With r2SCAN meta-GGA, we obtain for interstitial Pd in Pd2Al3 (P-3m1) an Ω_rel (supercell size: 180 sites) of 5.4 Å3, a minimum interatomic distance between the defect atom and Al of 2.64 angstrom and a Bader charge of the Pd defect atom of -1.48 e.
Calculations on the reaction [C4H9O3P]H* + HfCl4 → [C4H9O3P]HfCl3* + HCl at a full inhibitor layer of butylphosphonic acid (bound by BuPO3H2 → PC4H10O3* + ½ H2; 5.6 per nm²) on bare TiN(100) (1.78 nm² cell, gas at 10 Pa) with transition-state theory on r2SCAN+rVV10 (remark: not checked against measurements; from a constrained structure, not a true saddle; with estimated vibrations) yield a log10 of the probability of reaction per gas-surface collision at 250 °C of -50.3.
With optB88-vdW//rev-vdW-DF2, we obtain for the reaction Si2Cl6* → 2 SiCl3* on Si-terminated Mo3Si(110) (remark: not checked against measurements) a reaction energy with each species adsorbed separately of -2.00 eV.
Calculations on the gas-phase dissociative electron attachment e⁻ + Ti(NEt2) → Ti⁻ + NEt2 with CCSD(T)//ωB97X-D3(BJ) (remark: not checked against measurements; a ground state's spin is unsure) yield a thermodynamic threshold energy at 0 K of 2.95 eV.
Calculations on the electron-attachment-induced fragmentation of vapor-phase SiHI into SiH⁻ and neutral I with ωB97M-V//ωB97X-D3(BJ) (remark: not checked against measurements) yield a thermodynamic threshold energy at 0 K of 1.86 eV.
With LDA on r2SCAN+rVV10 geometries, we obtain for a shorted capacitor of wurtzite GaN (0001) between RuAl(110) electrodes (8 cation planes thick, CsCl-type RuAl strained to fit the film, abrupt single-domain model) (remark: the same calculation in HSE06 missed its lab check; the electrode is strained by up to 7.6%; in GaN, electron barriers came out too high and hole barriers too low) an EC − EF at the interface that the polarisation points away from of 0.70 eV, a Φn (P pointing toward the interface) of 1.06 eV, a Schottky barrier for holes ΦBp (P away from the contact) of 1.27 eV and a φBp at the interface where P points from the film into the electrode of 0.91 eV.
With r2SCAN-D4//ωB97X-D3(BJ), we obtain for the reaction YCl₂Br(g) + e⁻ → YCl₂⁺(g) + Br(g) + 2e⁻ (remark: not checked against measurements) a thermodynamic threshold energy at 0 K of 11.22 eV.
With RPBE//rev-vdW-DF2, we obtain for the fragmentation of adsorbed SiHN(CH₃)₂ into N(CH₃)₂ and SiH adspecies on Si-terminated NbSi₂(101̄2) (remark: not checked against measurements) a reaction energy with each species adsorbed separately of -0.39 eV.
Calculations on an F atom (in C2F3O2; bonded to C; accepting an H bond from O; one of 3 alike) of the adsorbed product of the step OH* + CF3COOH → O2CCF3* + H2O on surface-hydroxylated (0001) α-Al₂O₃ (areal density of bridging OH = 15.3 nm⁻²) (adsorbed at a surface density of 0.73 × 10¹⁴ per cm²) with PBEsol ΔSCF on r2SCAN+rVV10 geometries (remark: its lab check passed, but had no case like this; the product may have lower forms) yield a binding energy Eb of the fluorine 1s level with respect to the vacuum level of the surface without adsorbates (calibrated to one measured line) of 692.47 eV.
Calculations on adsorbed Al atom (Al_ad) on free-standing monolayer 1T-SnSe₂ with r2SCAN+rVV10 yield a preferred charge state when the Fermi level lies at the middle of the band gap of 1 e.
Calculations on the reaction 2 Al(CH3)3(g) + 1/2 [CoCl2]2(g) + H2(g) → Co(s) + 2 Al(CH3)2Cl(g) + 2 CH4(g) with rev-vdW-DF2 (remark: this method missed its lab check, putting depositions too far uphill) yield a reaction energy without zero-point or thermal corrections of -4.45 eV, a Gibbs reaction energy at 200 °C, all gases at 1 bar each of -4.33 eV, a Gibbs reaction energy at 300 °C, all gases at 1 bar each of -4.34 eV and a Gibbs reaction energy at 400 °C, all gases at 1 bar each of -4.34 eV.
With DD-PBE0, we obtain for one absorbed water molecule (undissociated or split into a hydroxyl pair) in an amorphous oxide with cation ratio In:Ga:Zn = 1:2:1 (at a site beside a void where it rests at charge 0 as two hydroxyls, with O bonded to Ga at 1.92 Å, Ga at 2.03 Å, and O bonded to Ga at 1.92 Å, Ga at 2.03 Å, Fermi level at the conduction band minimum, against water vapour) (remark: a learned potential made the glass; not checked against measurements, and a related check on crystals missed; without dispersion; one site in one model; includes a lasting rearrangement of the glass) an E_f (q = 0) of -0.90 eV.
With r2SCAN + T-matrix and Boltzmann transport, we obtain for Pt on Si's site in diamond cubic Si (Fd-3m) (neutral, 1e20 defects/cm³) (remark: this method missed its lab check; rough, as its electronic state depends on the k-points; rough, as an atom is too loosely held to be harmonic) a κ_lat(200 K) of 29.9 W/(m·K), a κ_lat(400 K) of 25.3 W/(m·K) and a κ_lat(600 K) of 20.9 W/(m·K).
With HSE06 ΔSCF, we obtain for an O atom (bonded to 1 H at 0.96 Å, 2 Zn at 1.96 to 2.09 Å and 1 In at 2.22 Å; bonded to the added H; 2.9 Å into the amorphous InGaZn4O7 from the interface) at Si on Zn's site with added H (charge +3; 2.3 Å into the amorphous InGaZn4O7 from the interface) in a stack of amorphous Al₂O₃/amorphous InGaZn₄O₇ heterostructure (remark: atoms' shifts narrowly missed their lab check; one small model of the interface; includes a wider rearrangement of the stack) a ΔEB(O 1s) relative to the same atom in the defect-free system of 2.85 eV.
Calculations on a freestanding 2.37-nm-thick (100)-oriented thin film of Mo (Im3̄m) (number of atomic layers N = 15) with r2SCAN meta-GGA (remark: this method missed its lab check on elements' work functions) yield a WF of 3.78 eV.
With r2SCAN+rVV10, we obtain for a Zr atom (in C9H17N2Zr; bonded to 2 N and 5 C, and to 2 O of the surface) of the adsorbed product of the step O-H* + ZrCp(NMe2)3 → O-Zr(C5H5)(NMe2)2* + HNMe2 on hydroxylated hexagonal La2O3(0001), with 10.0 OH per nm² (coverage 0.83 per nm²) (remark: one of several forms of this termination; the surface is metastable, as it has a lower form; the product may have lower forms) a smallest bonded Zr–N distance of 2.18 angstrom, a maximum bond distance r_max(Zr–N) of 2.20 angstrom, a smallest bonded Zr–C distance of 2.58 angstrom, a maximum bond distance r_max(Zr–C) of 2.67 angstrom, a shortest Zr–O_surf bond distance of 1.93 angstrom and a d_max(Zr–O_surf) of 2.26 angstrom.
With r2SCAN meta-GGA, we obtain for Cu₄KSe₃ (P4/mmm) (r2SCAN lattice parameters and atomic positions) a resistivity–mean free path product for transport along a, constant-λ approximation of 23.8 ×10⁻¹⁶ Ω m², a resistivity–mean free path product for transport along c, constant-λ approximation of 110 ×10⁻¹⁶ Ω m² and a ρλ (constant λ, from direction-averaged σ) of 32.2 ×10⁻¹⁶ Ω m².
Calculations on a Mn dopant on a Ga site in beta-Ga₂O₃ (charge +1, spin 3/2, on the Ga site with 6 O at a mean 2.00 Å, about Cs symmetry, nucleus: Ga with 4 O at 1.82 to 1.87 Å, 3.35 Å from the atom with the most spin, mean of 2 alike) with DD-PBE0 on HSE06 geometries (remark: the isotropic part lacks core polarization) yield an isotropic hyperfine parameter a(⁶⁹Ga) of 8.94 MHz and a b(⁶⁹Ga) (axial hf term, A∥ = a + 2b) of 0.87 MHz.
Calculations on the etch step CF4(g) → CF3 (on 3 Ti) + F (on 3 Ti) (CF4 breaking its C-F bond) on bare Ti(0001) surface (1.19 nm^2 surface supercell) with transition-state theory on RPBE//r2SCAN+rVV10 (remark: not checked against measurements; its electronic state is in doubt; r2SCAN+rVV10's magnetism here may be an artefact) yield a base-10 logarithm of the forward rate per unoccupied site in s⁻¹, from the gas at 1 Torr, 25 °C of -14.4, a base-10 logarithm of the forward rate per unoccupied site in s⁻¹, from the gas at 1 Torr, 250 °C of -6.7 and a base-10 logarithm of the forward rate per unoccupied site in s⁻¹, from the gas at 1 Torr, 600 °C of -2.4.
Calculations on the intermediate in the aqueous cleavage of the Si-N bond of Si(NH2)3-NH2 (a cluster model of silicon nitride) by acetic acid (3 further explicit waters, etchant at 1 mol/L, associative path; at this point: adduct) with B3LYP-D4/C-PCM yield a silicon–nitrogen separation along the bond to the leaving group of 2.000 angstrom, a Si–O distance to the incoming group of 1.841 angstrom and an angle θ between the newly formed bond and the bond to the leaving group (LG) of 176 °.
With r2SCAN+rVV10, we obtain for AsH₃ adsorbed on the clean, buckled-dimer Ge(100)-p(2×2) surface (0.78 intact molecules per nm²) (remark: this method missed its lab check; at best metastable, as a reacted form is lower in r2SCAN+rVV10) an adsorption energy (negative if bound) of -0.82 eV.
With HSE06 on r2SCAN geometries, we obtain for Ru migration by the interstitial mechanism in WC (P-6m2) (remark: not checked against measurements; a hybrid on so coarse a k-mesh is unreliable in a metal) an in-plane migration barrier, (001) plane of 1.16 eV.
With HSE06 at r2SCAN's lattice, we obtain for a Si dopant on a Hf site complexed with a Sc dopant on a Hf site in baddeleyite-type HfO₂ (charge -1, C1 symmetry, local vibrational mode: the 2nd highest of 2, mainly a stretch of O-Si) (remark: its lab check passed, but had no case like this; may lie within the host's longitudinal optical band) a harm. freq. of 862 cm^-1.
Calculations on antisite N on the Al sublattice in AlN (charge +1, spin 1/2, about Cs symmetry, nucleus: N with 3 N at 1.44 to 1.45 Å, part of the defect and with the most spin) with HSE06 hybrid DFT yield a ¹⁴N principal hyperfine coupling constant (smallest in magnitude) of 64.1 MHz, a ¹⁴N A-tensor eigenvalue of intermediate magnitude of 64.2 MHz, an A(¹⁴N) principal value (largest in magnitude) of 168 MHz and a core-polarization correction to the ¹⁴N Fermi-contact hyperfine coupling of -34.7 MHz.